First-principles data

iPrOH adsorbed on a free monolayer of MoS2, intact molecule, surface coverage 0.72 nm^-2 / r²SCAN+rVV10 / shortest nonbonded distance from adsorbate H to surface S 2.81 Å